{"formula": "freestanding (010)-oriented ZrO2 thin film 6 cation layers thick, cut from the ferroelectric orthorhombic Pca2_1 phase", "case": "polar axis [001], Cl-substituted surfaces, 1 O per 27 Å² on each face exchanged for 2 Cl apiece", "xc": "r²SCAN on r²SCAN+rVV10 geometries", "remark": "not checked against measurements; the bare film is only metastable", "energy of the exchange reaction between the bare film and HCl, evolving H2O, per O replaced by 2 Cl (negative if exothermic) [eV]": -1.472}
{"formula": "a-InGaZnO (In:Ga:Zn = 2:3:1)", "case": "O atom (bonded to 1 Ga and 2 Zn; 2.69 Å from the defect) at interstitial H (charge +1; as a hydroxyl; nearest metals Ga at 2.3 Å, Zn at 2.5 Å, In at 2.6 Å, Ga at 3.0 Å and In at 3.2 Å)", "xc": "HSE06 on r²SCAN geometries", "remark": "such values missed their lab check; a learned potential made the glass", "¹⁷O C_Q [MHz]": 4.19}
{"formula": "luzonite Ga3AlAs4", "sg": "P-43m", "case": "Mo on Ga's site, an ordered alloy", "xc": "r²SCAN with HSE06 band edges", "remark": "less sure for a partly filled d or f shell", "(+1/0) charge transition level above the VBM [eV]": 0.92, "(+1/0) charge transition level below the CBM [eV]": 0.76, "(0/-1) charge transition level above the VBM [eV]": 1.44, "(0/-1) charge transition level below the CBM [eV]": 0.23}
{"formula": "transition state of the gas-phase protolysis Al(CH3CH(CH3)O)(CH3)2 + CH3SH → Al(CH3S)(CH3)2 + CH3CH(CH3)OH", "case": "S = 0 pathway", "xc": "ωB97X-D3(BJ)", "distance between the Al and O atoms of the bond being broken [Å]": 1.84, "order of the breaking aluminum-oxygen bond from Mayer analysis": 0.73, "distance between the H and S atoms of the bond being broken [Å]": 1.55, "order of the breaking hydrogen-sulfur bond from Mayer analysis": 0.61, "incipient Al–S bond distance [Å]": 2.41, "Mayer bond order (MBO) of the Al–S bond being formed": 0.63}
{"formula": "As on Ga's site near the interface of Al2O3 on As-terminated In0.5Ga0.5As(001)", "case": "2.3 Å into the In0.5Ga0.5As from interface 1, the upper As-terminated (001) face of In0.5Ga0.5As against Al2O3", "xc": "TASK", "remark": "one site in one model; one charge is only metastable; the same calculation in HSE06 missed its lab check", "(+2/+1) charge transition level above the VBM of In0.5Ga0.5As [eV]": -0.08, "(0/-1) charge transition level above the VBM of In0.5Ga0.5As [eV]": 1.24, "(0/-2) charge transition level above the VBM of In0.5Ga0.5As [eV]": 0.98}
{"formula": "m-hafnium oxide", "case": "interstitial W atom, charge state 0", "xc": "r2SCAN", "remark": "such values missed their lab check; the ground state's spin is unsure", "initial-state O 1s core-level shift (CLS) in binding energy vs. pristine bulk, mean over 2 atoms 2.1 Å from the defect centre [eV]": 0.62, "initial-state ΔBE(O 1s) w.r.t. perfect crystal (one atom at r = 2.2 Å from defect center, 3rd highest value of 3 site types at this r) [eV]": 0.53, "initial-state O 1s core-level binding energy shift relative to the pristine crystal for an atom 2.2 Å from the defect center (2nd highest value among 3 inequivalent site types at that distance) [eV]": 0.59, "initial-state ΔE_B(O 1s), defective minus perfect crystal, for a single atom 2.2 Å from the defect centre (highest signed value of 3 site types there) [eV]": 0.69, "initial-state O 1s core-level shift ΔE_B with respect to the perfect crystal for the atom at 2.3 Å from the defect centre [eV]": 0.58, "initial-state O 1s core-level shift ΔE_B with respect to the perfect crystal for the atom at 3.0 Å from the defect centre [eV]": -0.21}
{"formula": "(2×1)-reconstructed bare diamond(100) surface with unbuckled dimers", "case": "surface C atom (bonded to 3 C, and to C of the adsorbate; 0.1 Å above the adsorbate-free surface's top heavy atom; one of 3 alike) beside intact adsorbed acetylacetone (enol), areal coverage of 0.99 per square nanometer", "xc": "HSE06 ΔSCF on r²SCAN+rVV10 geometries", "remark": "at best metastable, as a reacted form is lower", "E_B(C 1s) (adsorbate-free surface E_vac = 0, calibrated to one experimental line) [eV]": 290.50, "C 1s relative binding energy (substrate line set to zero) [eV]": -0.50}
{"formula": "wurtzite BeO", "sg": "P63mc", "case": "interstitial Na, in the lowest form on its migration path", "xc": "r2SCAN", "remark": "not checked against measurements", "relaxation volume ΔV_rel of the +1 charge state, Fermi energy at the valence band edge [Å^3]": 14.3, "V_rel (q = +1, E_F = CBM) [Å^3]": 22.2}
{"formula": "LaF3 (0001) surface", "case": "ligand transfer F* + GaCl3 → Cl* + GaFCl2, which hands Cl to a top La atom (originally bonded to 9 F), periodic surface cell, 1.33 nm² in area", "xc": "rev-vdW-DF2//r²SCAN+rVV10", "remark": "r2SCAN+rVV10 missed its lab check on barriers; a higher saddle may lie on the way; a lower path may exist", "activation energy from the adsorbed state [eV]": 1.11, "saddle-point energy relative to the separated reactants [eV]": -0.30, "reverse barrier from the adsorbed products [eV]": 0.24}
{"formula": "amorphous Si3N4 surface with 4.3 F/nm² and 4.3 NH/nm²", "case": "etch step (*N)2SiF2 + H(g) → (*N)SiF2• + *NH (H• breaking the Si-N back bond, from the N side; once the site has reacted with 1 HF), initial bonds (Å) of one Si at the site: F 1.58, F 1.58, N 1.72, N 1.74, bond broken: 1.74 Å, cell area: 1.16 nm²", "xc": "r²SCAN+rVV10", "remark": "its edge-sharing tetrahedra may be unusually reactive; one patch of a glass that a learned potential made; one site of one small amorphous model; the surface is metastable, as it has a lower form", "calculated E_g of the thin slab with adsorbed products, surface states included [eV]": 2.58}
{"formula": "orthorhombic Ni2Si (dinickel silicide)", "sg": "Pnma, No. 62", "case": "random distribution of Ni on the Si sublattice, 12.0 per 100 lattice sites, i.e. 36% of the Si sublattice, ferromagnetic initialization", "xc": "r²SCAN on PBEsol geometries", "remark": "a cell changed shape, which a film might not allow; this functional tends to overestimate metals' moments", "average magnitude of the atomic magnetic moments [μB]": 0.15, "maximum magnitude of the on-site magnetic moment [μB]": 0.66}
{"formula": "clean Au(100) surface after uptake of 23.8 F atoms/nm²", "case": "periodic surface cell, 1.34 nm² in area", "xc": "r²SCAN+rVV10", "remark": "a rebuilt layer, which a real surface needn't reach; this method missed its lab check on level shifts", "WF [eV]": 7.62, "change in surface work function compared with the surface before modification [eV]": 2.50}
{"formula": "hexagonal TaN (tantalum nitride)", "sg": "P-62m, No. 189", "case": "ε phase, (01-10)[2-1-10] shear, other stress components relaxed", "xc": "r2SCAN", "bond distance r_Ta–N (bond with the largest elongation, shear strain 0%) [Å]": 2.041, "bond distance r_Ta–N (bond with the largest elongation, shear strain 1.4%) [Å]": 2.047, "bond distance r_Ta–N (bond with the largest elongation, shear strain 3.5%) [Å]": 2.056, "bond distance r_Ta–N (bond with the largest elongation, shear strain 7%) [Å]": 2.073, "bond distance r_Ta–N (bond with the largest elongation, shear strain 10.5%) [Å]": 2.092, "bond distance r_Ta–N (bond with the largest elongation, shear strain 14%) [Å]": 2.115}
{"formula": "the reaction MoF5* → MoF4* + F* on Si-terminated Mo3Si(110) precovered with 14.8 H per nm²", "case": "1.35 nm² cell", "xc": "harmonic transition-state theory on rev-vdW-DF2", "remark": "this method missed its lab check on clean surfaces' barriers; the layer rearranges into a higher form than its reference, and a lower one may exist; it may split as it lands; may be too fast, as any rise to the separated fragments isn't counted; further bonds break past the saddle", "log10(k_f/s⁻¹) at 200 °C": 8.9, "log10(k_f/s⁻¹) at 300 °C": 9.7, "log10(k_f/s⁻¹) at 400 °C": 10.2}
{"formula": "cubic Al3 Ga1 P4", "sg": "P-43m, No. 215", "case": "Sr-for-Al substitution, ordered phase of the alloy", "xc": "r2SCAN", "Bader charge on Sr for defect charge state q = +1 [e]": 1.44, "Bader charge on Sr for defect charge state q = -1 [e]": 1.40}
{"formula": "the reaction Al(N(CH3)2)3* → Al(N(CH3)2)2* + N(CH3)2* on Al-terminated RuAl(100) precovered with 1.9 (EtCp) per nm²", "case": "1.61 nm² cell", "xc": "rev-vdW-DF2", "remark": "the layer has a lower arrangement that the search missed; the layer rearranges into a higher form than its reference, and a lower one may exist; the search may have missed a lower arrangement of the layer", "Al–N distance in the transition state, breaking bond [Å]": 3.20, "TS imaginary mode frequency with a frozen slab (absolute value) [1/cm]": 124, "Q_ads^TS (Bader, net) [e]": -0.49, "zero-point energy correction to the forward activation energy [eV]": -0.04}
{"formula": "the gas-phase protolysis SiHCl2I + HI → SiHClI2 + HCl", "xc": "r²SCAN-D4//ωB97X-D3(BJ)", "remark": "the same calculation in ωB97M-V missed its lab check on activation energies", "298 K activation enthalpy for the singlet channel measured from the separated-reactant asymptote [kJ mol⁻¹]": 146.1}
{"formula": "gas-phase abstraction Ir(EtCp)(CO)2 + Cl → Ir(cyclo[C(CH2CH2)CHCHCHCH])(CO)2 + HCl", "xc": "ωB97X-D3(BJ)", "entropy of activation at 298 K and 1 bar (doublet pathway, from separated reactants) [J/(mol K)]": -120.2, "change in zero-point energy on going from the free reactants to the doublet transition state [kJ mol⁻¹]": -19.5}
{"formula": "reaction Ni(tmeda)Cl2(g) + 5/3 Al(CH3)3(g) → NiAl(s) + 2/3 AlCl3(g) + tmeda(g) + 5/2 C2H4(g) + 5/2 H2(g)", "case": "tmeda: tetramethylethylenediamine", "xc": "ωB97M(2) with measured sublimation enthalpies and rev-vdW-DF2's formation energy of the solid", "remark": "the same calculation in ωB97M-V missed its lab check", "ΔH_r at 298 K [eV]": 0.66}
{"formula": "monolayer of AlInS3 adopting the α-In2Se3 structure, layer sequence S–In–S–Al–S from top to bottom", "case": "relaxed from a polar start, tetrahedral metal below and octahedral metal above", "xc": "PBEsol", "remark": "not checked against measurements; another form is lower than the polar one", "VBM relative to the vacuum level above [eV]": -6.829, "CBM energy referenced to the top-surface vacuum level [eV]": -5.240}
{"formula": "metal-insulator-metal stack (amorphous SiO2, TiN(001) electrodes, O excess of 1.7 atoms/nm²)", "case": "O atom (bonded to 2 Si at 1.68 to 1.71 Å and 1 Ti at 2.54 Å; 2.3 Å from the defect's centre; 2.3 Å into the amorphous SiO2 from the electrode's outer plane) at an O vacancy (2.0 Å into the amorphous SiO2 from the electrode's outer plane) in a stack", "xc": "r²SCAN ΔSCF", "remark": "atoms' shifts narrowly missed their lab check; one small model of the interface", "O 1s binding energy shift with respect to the same atom without the defect [eV]": -0.28}
{"formula": "a free-standing (001) film of 6 cation layers cut from polar orthorhombic (Pca21) Hf0.5Zr0.5O2", "case": "polar axis c, Hf and Zr in alternate planes, 1×2 cell, with 2 × (OH⁻ added on the positive face and H⁺ added on the negative face), doped with 1 Zn for Hf and 1 O vacancy per 53 Å² cell, dopants in the outermost cation layer at the polarization's negative face", "xc": "one-shot HSE06 on r²SCAN+rVV10 orbitals and geometries", "remark": "not checked against measurements; includes a lasting rearrangement of the host", "solution energy, taking up wurtzite ZnO and giving off monoclinic HfO2 [eV per Zn]": -0.181}
{"formula": "gallium zinc oxide (amorphous, 5 Ga per 1 Zn)", "case": "O atom (of those within 4 Å) whose 1s level changes most at an O vacancy holding one H (charge +1)", "xc": "LAK on r²SCAN geometries", "remark": "such values missed their lab check; a learned potential made the glass; some sites include a lasting rearrangement of the glass", "average absolute ¹⁷O quadrupole coupling constant C_Q for 24 sites [MHz]": 4.77, "minimum magnitude of the ¹⁷O quadrupolar coupling constant C_Q over 24 sites [MHz]": 2.75, "largest absolute ¹⁷O quadrupole coupling constant C_Q among 24 sites [MHz]": 6.49, "SD (1σ) of abs(C_Q) for ¹⁷O over 24 sites [MHz]": 0.90, "average absolute ¹⁷O quadrupole coupling constant C_Q for the 9 sites where O is bonded to 2 Ga and 1 Zn [MHz]": 4.74, "⟨abs(C_Q)⟩ of ¹⁷O over 12 sites bonded to 3 Ga [MHz]": 5.02}
{"formula": "first intermediate in the aqueous cleavage of the Ta-N bond of TaO(OH)2-NHTaO(OH)2 (a cluster model of the oxidised surface of a nitride of Ta) by HO2⁻ (keeping its O-O bond)", "case": "3 further explicit waters, etchant at 1 mol/L, a path on which the metal first binds the new group; at this point: with the bond whole and a new group other than water on the metal", "xc": "B3LYP-D4/C-PCM", "Ta–N_LG distance (LG: leaving group) [Å]": 2.241}
{"formula": "a free-standing (100) film of 8 cation layers cut from rock salt (Fm-3m) ZnO", "case": "2×2 cell, with 2 HF taken up on each face per 36 Å² cell", "xc": "r²SCAN+rVV10", "remark": "not checked against measurements", "effective coordination number in cation layer 1 from the surface, averaged over both faces": 4.0, "effective coordination number in cation layer 2 from the surface, averaged over both faces": 5.8, "effective coordination number in cation layer 3 from the surface, averaged over both faces": 6.0, "effective coordination number in cation layer 4 from the surface, averaged over both faces": 6.0}
{"formula": "clean InP(111)A-2×2", "case": "reaction Ga(C2H5)3(g) → Ga(C2H5)2* + C2H5* (dissociative adsorption; Ga(C2H5)2 goes to the P atom and C2H5 to the In atom) at two bonded surface atoms (bare In and bare P), 1.80 nm² cell", "xc": "r²SCAN+rVV10", "zero-point energy correction to the activation energy from the adsorbed state [eV]": 0.02, "zero-point correction to E_TS, with the separated reactants as the zero of energy [eV]": 0.01, "change in the pre-reaction adsorption energy on including ZPE [eV]": -0.01, "ΔZPE of reaction (separated reactants → product) [eV]": 0.01}
{"formula": "α-Al2O3", "sg": "R-3c", "case": "Ge on Al's site next to Si on Al's site, charge -2, C3 symmetry, local vibrational mode: the highest of 2, 2-fold degenerate", "xc": "r2SCAN", "remark": "its lab check passed, but had no case like this", "harmonic vibrational wavenumber [1/cm]": 986, "harmonic vibrational frequency with silicon-30 substituted for the defect's silicon-28 atom [1/cm]": 974}
{"formula": "monoclinic WO3 (tungsten trioxide)", "sg": "P21/c, No. 14", "case": "Ce-for-W substitution", "xc": "DD-RSH-CAM", "d_min(Ce–O), q = +2 [Å]": 2.05, "Ce dopant offset from the lattice site at q = +2 [Å]": 0.08, "d_min(Ce–O), q = +1 [Å]": 2.05, "Ce dopant offset from the lattice site at q = +1 [Å]": 0.47, "d_min(Ce–O), q = 0 [Å]": 2.04, "Ce dopant offset from the lattice site at q = 0 [Å]": 0.17}
{"formula": "shorted thin-film capacitor of wurtzite-structured Al0.75Y0.25N(0001) with Zr-terminated ZrN(111) as top and bottom electrodes", "case": "film thickness 8 cation planes, less abundant cation ordered in zigzag chains, rock-salt-structured ZrN strained in-plane to match the film, atomically sharp interfaces, single-domain state", "xc": "r²SCAN+rVV10", "remark": "this method missed its lab check; carriers spilled into the film in r2SCAN+rVV10, so barriers and fields reflect a pinned band edge, not the interface; includes any change in the interface's bonding", "change in electron Schottky barrier height on polarization reversal (P away from minus toward the electrode) [eV]": -1.78, "effective screening length of the metal–ferroelectric interface [Å]": -0.063}
{"formula": "a-InGaZnO (In:Ga:Zn = 1:2:1)", "case": "In atom (bonded to 4 O; to 5 O without the defect; 2.88 Å from the defect) at an O vacancy (charge +2; the missing O was bonded to 1 In, 1 Ga and 1 Zn; nearest metals Zn at 2.4 Å, Ga at 2.8 Å, In at 2.9 Å, Ga at 3.1 Å and Ga at 3.2 Å)", "xc": "HSE06 on r²SCAN geometries", "remark": "such values missed their lab check, which had only other elements; a learned potential made the glass; the sign means little, as η is near 1", "¹¹⁵In quadrupolar coupling constant C_Q [MHz]": -205}
{"formula": "germanium interstitial in amorphous Ta2O5", "case": "in charge state +2, E_F = (E_VBM + E_CBM)/2, averaged over the most favourable site per cell", "xc": "DD-PBE0 on r²SCAN geometries", "remark": "not checked against measurements; a learned potential made the glass", "E_sol (ref. free Ge atom) [eV]": -4.76}
{"formula": "wurtzite AlN", "sg": "P63mc", "case": "Li on Al's site next to Mg on Al's site, charge -1, spin 1, about Cs symmetry, nucleus: Li with 4 N at 1.92 to 2.23 Å, part of the defect, 2.15 Å from the atom with the most spin", "xc": "HSE06", "smallest-magnitude principal component of the ⁷Li HFC tensor [MHz]": -0.87, "⁷Li principal hyperfine coupling constant of intermediate magnitude [MHz]": -3.37, "A(⁷Li) principal value (largest in magnitude) [MHz]": -7.37}